reaction MoHCp(CO)3* → MoHCp(CO)2* + CO* on Mo(110) / RPBE//rev-vdW-DF2 (remark: this method puts whole depositions too far uphill) / reaction energy (each species adsorbed separately) -0.77 eV
densified a-SiO$_{2}$, reaction Si-O + HF → Si-F + H-O of one molecule with one Si-O bond, single typical site: bond length 1.62 Å, Si under attack with 4 O neighbors, departing O with 2 Si neighbors and a bond angle of 139° / PBE0-D3(BJ) on r²SCAN+rVV10 geometries (remark: not checked against measurements; the glass is a bond-switching model) / energy of the molecule beside the bond before it reacts (relative to the free gas and the empty glass) 0.09 eV
protonolysis reaction Rh(CH$_{2}$CHCH$_{2}$)(CO)$_{2}$(g) + N$_{2}$H$_{4}$(g) → Rh(NH$_{2}$NH)(CO)$_{2}$(g) + CH$_{3}$CHCH$_{2}$(g) / r²SCAN-D4//ωB97X-D3(BJ) (remark: the same calculation in ωB97M-V missed its lab check on activation energies) / activation enthalpy at 298 K (from separated reactants, singlet path) 36.6 kJ/mol
monoclinic HfO2 (space group P21/c), Fe on Hf's site, charge -1, spin 5/2, about C1 symmetry, nucleus: Hf with 7 O at 2.02 to 2.26 Å, 3.81 Å from the atom with the most spin / HSE (remark: hardly checked against measurements for such a metal; the isotropic part lacks core polarization) / principal ¹⁷⁷Hf hyperfine value (smallest in size) 4.18 MHz / principal ¹⁷⁷Hf hyperfine value (middle in size) 4.20 MHz / principal ¹⁷⁷Hf hyperfine value (largest in size) 5.20 MHz
interstitial H in amorphous InGaZnO4 of low density (5.24 g/cm³), 168-atom sample no. 6 / HSE06 (relaxed in HSE06) + transition-state theory with r²SCAN prefactors (remark: a learned potential made the glass; the activation energy is too high, to judge by measurements) / activation energy of the defect's diffusivity (charge +1, 100 to 400 °C) 1.44 eV / log10 of the diffusivity's Arrhenius prefactor in cm²/s (charge +1, 100 to 400 °C) -1.5
the aqueous cleavage of the Si-N bond of Si(NH2)2(OH)-N(SiH3)2 (a cluster model of silicon nitride) by HF2⁻, 3 further explicit waters, etchant at 1 mol/L, associative path / ωB97M-V/SMD//B3LYP-D4 (remark: this method missed its lab check; the change with temperature is unreliable; probably overstates the barrier, as another protonated group would leave first; ωB97M-V's Si-N barriers are far below those from measured etch rates) / Gibbs energy barrier at 80 °C (largest rise from the reactants or any minimum reached first) 61.5 kJ/mol / log10 of the Eyring rate per bond in s⁻¹ (80 °C, 1 mol/L of etchant) 3.8
iridium (space group Fm$\bar{3}$m, cubic), freestanding 0.89-nm-thick (111)-oriented thin film, 4 monolayers / RPBE on rescaled r²SCAN geometries (remark: not checked against measurements) / excess energy over the bulk crystal (0 K) 0.416 eV/atom / excess energy per nominal surface area (0 K) 2.04 J/m²
gas-phase dissociative electron attachment e⁻ + C6H5F → Ph⁻ + F, parent molecule: fluorobenzene / B2GP-PLYP-D3(BJ)//ωB97X-D3(BJ) (remark: not checked against measurements) / thermochemical threshold energy at 0 K 4.34 eV
Zn/Hf co-substituted GaN in the layered hexagonal phase, kept flat, with cation-site fractions of 16.7% and 16.7%, respectively, zero stress, one Ga$_{32}$Zn$_{8}$Hf$_{8}$N$_{48}$ special quasirandom structure (SQS) / r²SCAN+rVV10 / effective coordination number of N 3.8 / mean bond length of N 1.995 Å
gaseous Rh(C5Me5)(CO), name: carbonyl(pentamethylcyclopentadienyl)rhodium / B2GP-PLYP-D3(BJ)//ωB97X-D3(BJ) (remark: a ground state's spin is unsure) / electronic energy of the triplet relative to the singlet 0.30 eV
ruthenium metal (space group P6$_{3}$/mmc, hexagonal), Al substituting for Ru at the I2 intrinsic stacking fault on (0001) / r²SCAN (remark: this method missed its lab check; the reference site may not be converged) / change in the fault energy per 1% of sites (estimated for a dilute random solution) -22.9 mJ/m²
isolated neutral As–Sn atom pair, lowest electronic state found, relative to the separated-atom limit / scalar-relativistic MP2 (remark: not checked against measurements) / interaction energy (0.8 Å apart) 492.0 eV / interaction energy (0.9 Å apart) 299.0 eV / interaction energy (1 Å apart) 183.2 eV / interaction energy (1.1 Å apart) 114.4 eV / interaction energy (1.2 Å apart) 72.76 eV / interaction energy (1.3 Å apart) 46.67 eV
t-phase Hf$_{0.5}$Zr$_{0.5}$O$_{2}$ (P42/nmc) with 18.8% Dy (cation-site basis) and 4.69% compensating O vacancies (O-site basis), zero stress, one Hf$_{13}$Zr$_{13}$Dy$_{6}$O$_{61}$ special quasirandom structure (SQS) / DFT-LDA (remark: the same calculation in r2SCAN+rVV10 missed its lab check; the polar phase is strongly distorted; a more distorted form of the stress-free polar phase is lower; the tetragonal cell is distorted, and is tetragonal only on average; nearer to cubic than to tetragonal) / energy relative to the polar Pca21 phase -84.3 meV per formula unit
amorphous In-Ga-Zn-O (In:Ga:Zn = 1:1:2), O atom (bonded to 1 In and 2 Ga; to 1 In, 2 Ga and 1 Zn without the defect; 3.00 Å from the defect) at interstitial H (charge +1; as a hydroxyl; nearest metals Zn at 2.3 Å, Zn at 2.6 Å, Zn at 2.6 Å, In at 2.7 Å and In at 2.8 Å) / r²SCAN (remark: such values missed their lab check; a learned potential made the glass) / quadrupole coupling C_Q of ¹⁷O 3.90 MHz / field-gradient asymmetry η 0.40
an isolated pair of neutral Fe and Sb atoms, lowest electronic state found, relative to the separate atoms / scalar-relativistic Hartree-Fock (remark: not checked against measurements) / interaction energy (0.3 Å apart) 8363.5 eV / interaction energy (0.35 Å apart) 5648.5 eV / interaction energy (0.4 Å apart) 3953.1 eV / interaction energy (0.45 Å apart) 2859.3 eV / interaction energy (0.5 Å apart) 2072.8 eV / interaction energy (0.6 Å apart) 1107.4 eV
an O vacancy with added H near the interface of amorphous SiO2 on amorphous InGaZnO4, 6.3 Å into the amorphous InGaZnO4 from interface 2 / r²SCAN (remark: one site in one model; an unsure charge correction; a lower structure may be missing; the passivant doesn't stay bonded at the defect; not checked against measurements) / binding energy (positive if bound) relative to interstitial H 6.0 Å into the amorphous InGaZnO4 (Fermi level at the VBM of amorphous InGaZnO4) -0.13 eV / binding energy (positive if bound) relative to interstitial H 6.0 Å into the amorphous InGaZnO4 (Fermi level at mid-gap of amorphous InGaZnO4) -0.13 eV / binding energy (positive if bound) relative to interstitial H 6.0 Å into the amorphous InGaZnO4 (Fermi level at the CBM of amorphous InGaZnO4) -0.13 eV
3C-SiC (space group F-43m), Ni on Si's site, net spin 1 μB at charge +1 and 2 μB at charge 0 / HSE / mass-weighted displacement ΔQ between the charge states (+1/0) 0.78 amu^½ Å / largest displacement of an atom between the charge states (+1/0) 0.06 Å
Co(CH$_{3}$CH(CH$_{2}$)NC(CH$_{3}$)NCH(CH$_{3}$)CH$_{3}$) on the Co/Si-terminated CoSi(100) surface / RPBE//rev-vdW-DF2 (remark: the same calculation in rev-vdW-DF2 missed its lab check) / formation energy (against Co(s), CH4(g), NH3(g) and H2(g)) 9.00 eV
Mg at the coincidence interface of Cu(111) with Ta-terminated trigonal Ta2N(0001), one solute atom per 0.72 nm², matched at 13:9 surface cells, rotated by 13.9°, Ta2N strained by -1.2% and -1.2% / GGA-PBEsol (remark: the same calculation in r2SCAN missed its lab check; an idealized interface, with no sites tried inside the Ta2N; the conductor would break within itself first) / Rice-Wang change in the work of separation per solute atom (negative if embrittling) (solute on the Ta2N fracture surface) -0.37 eV
gaseous GeH3(OtBu), name: (tert-butoxy)germane / binary-encounter-Bethe (BEB) theory on Hartree-Fock orbitals with an ωB97M-V threshold (remark: not checked against measurements) / electron-impact ionization rate coefficient (Maxwellian electrons, kT = 2 eV) 2.4e-16 m³/s / electron-impact ionization rate coefficient (Maxwellian electrons, kT = 3 eV) 2.3e-15 m³/s / electron-impact ionization rate coefficient (Maxwellian electrons, kT = 5 eV) 1.7e-14 m³/s / electron-impact ionization rate coefficient (Maxwellian electrons, kT = 10 eV) 1e-13 m³/s
hydroxylated monoclinic ZrO2(-111), with 4.5 bridging OH per nm², reaction O-H* + Hf(NMe2)4 → O-Hf(NMe2)3* + HNMe2 (Hf(NMe2)4 = tetrakis(dimethylamido)hafnium) at a full inhibitor layer of acetic acid (bound by AcOH + OH* → C2H3O2* + H2O; 4.5 per nm²), less one molecule per cell,, 1.33 nm² cell / rev-vdW-DF2//r²SCAN+rVV10 (remark: not checked against measurements) / reaction energy (from the separated reactants to the adsorbed products) -1.07 eV / reaction energy (from the separated reactants to the separated products) -1.58 eV
an adlayer of RhCp on Rh(211), 1.78 nm² cell / optB88-vdW//rev-vdW-DF2 (remark: not checked against measurements) / mean formation energy per adsorbate (4.5 per nm², against Rh(s), CH4(g) and H2(g)) 4.78 eV
Si dangling-bond defect of the N_2O≡Si type near the interface of Si$_{4}$O$_{5}$N$_{2}$ on Si(001), 1.9 Å into the amorphous Si4O5N2 from interface 1, total charge 0, reaction: Si-H + HCl → Si-Cl + H2 / r²SCAN + harmonic transition-state theory (remark: one path at one site in one model; only H's modes are counted; no tunnelling; not checked against measurements) / kinetic isotope effect on the forward rate, hydrogen over deuterium (at 125 °C) 2.0 / kinetic isotope effect on the forward rate, hydrogen over deuterium (at 400 °C) 1.7 / kinetic isotope effect on the reverse rate, hydrogen over deuterium (at 125 °C) 1.4 / kinetic isotope effect on the reverse rate, hydrogen over deuterium (at 400 °C) 1.6
gas-phase reaction WO2Br2 + H2 → WO2HBr + HBr / CCSD(T)//PBE0-D3(BJ) (remark: not checked against measurements) / reaction enthalpy at 298 K 123.3 kJ/mol
substitutional fluorine impurity (F_O) in an amorphous oxide of In and Zn in the atomic ratio 1:5, site: O, original bonds: Zn 1.95/1.96/1.96/2.01 Å, Fermi level: CBM, reference states: ½F$_{2}$ and ½O$_{2}$ / DD-PBE0 (remark: a learned potential made the glass; not checked against measurements; one site in one model) / formation energy (charge +1) -0.53 eV
beta-silicon nitride, Os$_{Si}$, M$_{tot}$ = 0 μ_B at q = -2, M$_{tot}$ = 1 μ_B at q = -3 / r²SCAN (remark: one charge is never the lowest (negative U); the spin is unsure) / mass-weighted displacement ΔQ between the charge states (-2/-3) 2.56 amu^½ Å / largest displacement of an atom between the charge states (-2/-3) 0.38 Å
polar orthorhombic (Pca21) HfO$_{2}$ with Si on 6.25% of the cation sites, (001) layer under equibiaxial strain of -3%, one Hf$_{30}$Si$_{2}$O$_{64}$ special quasi-random cell, domain-wall-free polarization reversal through the tetragonal phase / r²SCAN+rVV10 (remark: the tetragonal structure is distorted) / mean travel of the anions relative to the cations 0.563 Å / effective charge of an anion over its travel -2.01 e
B2 TiBe, crystal structure from r2SCAN / GGA-PBEsol / ballistic conductance per area (across the (001) plane) 0.225 ×10¹⁵ S/m² / ballistic conductance per area (across the (110) plane) 0.228 ×10¹⁵ S/m² / ballistic conductance per area (across the (111) plane) 0.228 ×10¹⁵ S/m²
gaseous Sn(vinyl)4, name: tetravinyltin / PBE0-D3(BJ)//ωB97X-D3(BJ) (remark: not checked against measurements; the ion is at best metastable) / adiabatic electron affinity -0.27 eV / anion vertical detachment energy 0.91 eV
Ga-substituted wurtzite Al$_{0.67}$Sc$_{0.33}$N (16.7% cation-site substitution), zero stress, one Al$_{24}$Sc$_{16}$Ga$_{8}$N$_{48}$ special quasirandom structure (SQS) / GGA-PBEsol / longitudinal sound speed along c at open circuit 7.98 km/s
amorphous gallium zinc oxide with an atomic Ga:Zn ratio of 2:1, Ga atom (neighbours O at 1.83, 1.83, 1.84 and 1.88 Å; nearest metal Zn at 2.84 Å; 1.45 Å from the defect) at an O vacancy (charge +1; the missing O was bonded to 3 Ga; nearest metals Ga at 1.5 Å, Ga at 2.2 Å, Ga at 2.6 Å, Zn at 3.3 Å and Ga at 3.3 Å) / HSE06 on r²SCAN geometries (remark: not checked against measurements; a learned potential made the glass; this method's Ga and In couplings were 30 to 70% too small in two measured radicals; the isotropic part lacks core polarization; this form is never the stable one in HSE06) / isotropic ⁶⁹Ga hyperfine coupling 43.1 MHz / principal ⁶⁹Ga hyperfine value (smallest in size) 39.0 MHz / principal ⁶⁹Ga hyperfine value (middle in size) 39.5 MHz / principal ⁶⁹Ga hyperfine value (largest in size) 50.9 MHz
dissociative ionization of gaseous AlH$_{2}$(OSiH$_{3}$) by electron impact to give AlH$_{2}$, rearranged SiH$_{3}$O⁺ and 2 outgoing electrons / r²SCAN-D4//ωB97X-D3(BJ) (remark: not checked against measurements) / thermochemical threshold energy at 0 K 11.94 eV